Calculated properties

At the DFT (PBEsol) level, Sc(Mo) in β-molybdenum diboride (1 in 8) shows a ΔE_sub of -0.55 eV.
At the HISS level, the (001) surface plane of perovskite InCrO3 (7.7 Å film) (remark: not the ground state) shows a theoretical energy band gap of 3.35 eV.
According to r2SCAN+D3(BJ)-ATM, HfAu5Zn4 (P4/mmm) has a N(E) within ~0.4 eV of E_F of 0.365 states/eV per atom.
At the DFT (PBEsol) level, Lu substituting for Pt in PtAg3 (Pm-3m) (1 in 8) (remark: doubtful) shows a ΔE_sub of -0.89 eV.
At the DFT (r2SCAN) level, V(Hf)^{×} in tetragonal hafnium(IV) silicate (HfSiO4) (I41/amd) (36-atom cell) shows a net spin magnetic moment per cell of 4.001 μ_B and a maximum site-projected spin moment of 0.452 μ_B.
At the DFT (r2SCAN) level, O substituting for N (next to 1 Ge and 3 Si) in ZrGe2Si3N8 (Imm2) (1 in 16) shows a ΔE_sub of -0.92 eV.
According to rVV10, monoclinic NbW3Se6Te2 (Pm) has a N(E) within ~0.4 eV of E_F of 0.342 states/eV per atom.
At the r2SCAN+rVV10 level, Co(Mn) in tetragonal MnFeRh4Al2 (P4/mmm) (1 in 4) shows a N(E) within ~0.4 eV of E_F of 0.232 states/eV per atom, a near-E_F spin polarization of 18.93 %, a net spin magnetic moment per cell of 34.1 μ_B and a maximum site-projected spin moment of 3.898 μ_B.
At the vdW-DF3-opt1 level, Cs4AsP5 (Cm) (remark: doubtful: the cell and its end members may not have kept one structure) shows a mixing enthalpy with respect to Fmmm Cs2As3 and Fmmm Cs2P3 of 10.44 meV per atom.
At the hybrid DFT (HSE06) level, Mn(Ge) in rhombohedral GeAs2Te4 (R-3m) (1 in 4) (remark: doubtful: it includes the strain energy of another functional's geometry) shows a ΔE_sub of -1.20 eV.
According to DFT (PBEsol), U2RhC2 (I4/mmm) has an a-axis lattice constant of 3.419 angstrom and a unit-cell parameter c of 12.32 angstrom. Measurements on it find a = 3.464 Å (filled MoSi2 type).
According to HSE12, a neutral Ag vacancy in Nb3Mo3AgAl (R3) (32-atom cell) has a N(E) within ~0.4 eV of E_F of 0.661 states/eV per atom.